Computed values

| Formula | Symmetry | Case | Method | Remark | Result |
|---|---|---|---|---|---|
| InGaZnO$_4$ (amorphous, quench rate = 270 K/ps) | - | In atom (bonded to 5 O; 1.83 Å from the defect) at an O vacancy (charge +2; the missing O was bonded to 3 In and 1 Zn; nearest metals In at 1.8 Å, Zn at 2.2 Å, In at 2.4 Å, In at 2.6 Å and Zn at 3.3 Å) | r2SCAN | such values missed their lab check, which had only other elements; a learned potential made the glass; includes a lasting rearrangement of the glass | nuclear quadrupole interaction constant C_Q(¹¹⁵In) 216 MHz; asymmetry parameter η of the electric field gradient tensor 0.88 |
| the gas-phase dissociative ionization e⁻ + AlMe2(NHMe) → AlMe2 + NHMe⁺ (rearranged) + 2 e⁻ | - | - | CCSD(T)//ωB97X-D3(BJ) | not checked against measurements | thermochemical threshold at 0 K 10.36 eV |
| Ir(EtCp)(cod) adsorbed on Ir(111) precovered with 7.4 O per nm² | - | 1.61 nm² cell, cod: 1,5-cyclooctadiene | rev-vdW-DF2 | this method missed its lab check on clean surfaces; includes a transfer of charge that depends on the cell, and is probably overstated | adsorption energy E$_{ads}$ (negative = bound) -1.34 eV |
| GaN (wurtzite), Sc content 25% of cation sites | - | film orientation (0001), biaxial strain -1%, one Ga$_{36}$Sc$_{12}$N$_{48}$ SQS, switching path: uniform, via layered hexagonal | r2SCAN+rVV10 | - | transition-state volume per cation 22.62 Å3; c/a ratio at the saddle point 1.544; computed band gap (at the transition state) 2.58 eV |
| glassy Ga$_2$O$_3$ | - | O atom (bonded to 4 Ga; 2.87 Å from the defect) at an O vacancy holding one H (charge +1; as H on metal; the missing O was bonded to 3 Ga; nearest metals Ga at 1.7 Å, Ga at 1.9 Å, Ga at 2.5 Å, Ga at 3.1 Å and Ga at 3.5 Å) | r2SCAN | such values missed their lab check; a learned potential made the glass | oxygen-17 quadrupolar coupling C_Q -1.85 MHz; asymmetry parameter η of the electric field gradient tensor 0.31 |
| 4H-SiC | P63mc | Pt on C's site, on the 2a site with 4 Si neighbours at a mean 1.89 Å | DD-RSH-CAM | a charge may not be stable | ZPL energy for hole capture by the +1 charge state 2.19 eV; E$_{rel}$ (h⁺ capture at q = +1) 0.58 eV; avg. phonon energy (h⁺ capture at q = +1) 54 meV; classical barrier for nonradiative hole capture in charge state +1 1.11 eV; emission maximum assuming radiative hole capture by a center of charge +1 1.61 eV; photoluminescence linewidth at 300 K for recombination of a valence-band hole with the defect in charge state +1 0.47 eV |
| aqueous cleavage of the Si-O bond of Si(OH)-O at a corner of the cube Si8O12, whose other corners bear H (a cluster model of SiO2) by H3PO4 | - | plus 3 explicit H2O, etchant conc. 1 M, proceeding associatively | ωB97M-V/C-PCM//B3LYP-D4 | this method missed its lab check; the change with temperature is unreliable | log10 of the Eyring rate constant per bond (s⁻¹) at 80 °C and 1 M etchant -1.3; log10 of the Eyring rate constant per bond (s⁻¹) at 160 °C and 1 M etchant -0.8 |
| electron-impact dissociative attachment of SbOCl gas forming SbO and Cl⁻ | - | - | CCSD(T)//ωB97X-D3(BJ) | not checked against measurements | thermochemical threshold at 0 K -0.15 eV |
| one Ga atom on suspended single-layer 1H-WS$_2$ with two vertically aligned S vacancies, one per face | - | - | HSE06+rVV10 on r2SCAN+rVV10 geometries | not checked against measurements | activation energy for penetration of the sheet from the site where it lands 3.51 eV |
| one P atom on defective freestanding ML h-BN (single V_N) | - | the relaxed defect's two sides differ, and one is called the upper, where it lands from above | r2SCAN+rVV10 | - | largest harmonic wavenumber from the guest-only partial Hessian (sheet frozen) 470 cm^-1; 2nd highest harmonic normal-mode frequency of the guest with all host atoms fixed 470 cm^-1; fixed-sheet ν̃_harm of the 3rd highest guest mode 363 cm^-1 |
| amorphous In-Ga-Zn oxide (In:Ga:Zn = 3:1:1) | - | In atom (bonded to 5 O at 2.11 to 2.23 Å), defect-free, quenched sample 3 | HSE06 on r2SCAN geometries | such values missed their lab check, which had only other elements; a learned potential made the glass | nuclear quadrupole interaction constant C_Q(¹¹⁵In) 191 MHz |
| regular Si-O bond near the interface of HfO2/SiO2 on Si(001) | - | 1.7 Å into the amorphous SiO2 from interface 1, the upper (001) face of Si against SiO2, total charge 0, reaction: among the atoms of Si-O + H2, a step that breaks Hf-H and H-H and forms O-H and Si-H | r2SCAN | one path at one site in one model; a more direct path may be much lower; only H's modes are counted; not checked against measurements | forward-barrier shift from zero-point motion with hydrogen 0.026 eV; ZPE correction to E$_a$,fwd with D in place of H 0.018 eV; change in reverse barrier height due to zero-point energy, H case -0.132 eV; ZPE(transition state) − ZPE(final state) for deuterium -0.093 eV; ZPE correction to the reaction energy (H) 0.157 eV; ZPE correction to the reaction energy (D) 0.111 eV |
| (100) crystal face of the non-centrosymmetric orthorhombic Pca2_1 polymorph of Hf$_{0.5}$Zr$_{0.5}$O$_2$ | - | polar axis c, with water at a chemical potential of -1.5 eV from a free molecule's energy at 0 K, lowest termination found | r2SCAN+rVV10 | not checked against measurements | water coverage 3.9 H2O per nm² |
| OH⁻ formation from ZrF$_3$(OH) by gas-phase DEA with loss of neutral ZrF$_3$ | - | - | B2GP-PLYP-D3(BJ)//ωB97X-D3(BJ) | not checked against measurements | thermochemical threshold at 0 K 3.82 eV |
| the gas-phase reaction NbF3 → NbF2 + F | - | - | r2SCAN-D4//PBE0-D3(BJ) | not checked against measurements; a ground state's spin is unsure | BDE at 298 K 556.9 kJ mol⁻¹ |
| amorphous phase of In-Ga-Zn-O with 2:1:1 cation stoichiometry | - | O atom (bonded to 3 In; to 4 In without the defect; 2.98 Å from the defect) at an O vacancy (charge +2; the missing O was bonded to 3 In and 1 Zn; nearest metals Zn at 2.1 Å, In at 2.2 Å, In at 2.8 Å, In at 2.9 Å and Ga at 3.1 Å) | LAK on r2SCAN geometries | such values missed their lab check; a learned potential made the glass; includes a lasting rearrangement of the glass | oxygen-17 quadrupolar coupling C_Q 5.29 MHz |